DFT results

GaAl2As3 in P3m1, -1% biaxial strain in the (10-10) plane by PET-MAD-S 1.6 (machine-learned potential) -> energy relative to the unstrained cell 1.889 meV/atom, mean in-plane stress, positive in tension -1.378 GPa
CaMgW2O8 in I-4, tetragonal by r2SCAN meta-GGA (remark: doubtful: the cell and its end members may not have kept one structure) -> energy of mixing from CaWO4 and MgWO4 in the I41/a structure 19.35 meV/atom
MgScCu4 in F-43m, cubic by r2SCAN meta-GGA -> lattice constant a 7.002 Å, density 6.259 g/cm³, mean distance to the nearest neighbour 2.611 Å, shortest distance from Cu to its first shell of neighbours 2.465 Å, longest distance from Cu to its first shell of neighbours 2.485 Å
LuScS2BrCl in Pmm2, orthorhombic by vdW-DF (remark: without LO-TO splitting) -> highest zone-center phonon 320 cm-1
SnPbAuCl7 in P1 by PET-MAD-S 1.6 (machine-learned potential) -> volume 28.1 Å³/atom
SrZn2AgGa in I4mm by PET-MAD-S 1.6 (machine-learned potential) -> lowest optical phonon at the zone centre (negative if imaginary) 52.98 cm⁻¹
MgZn5Te6 in P3m1, trigonal, -1.6% biaxial strain in the (10-10) plane by DFT-LDA -> theoretical smallest direct gap 1.073 eV
CaYPdAg in F-43m, cubic by DFT-LDA -> formation energy -0.55 eV/atom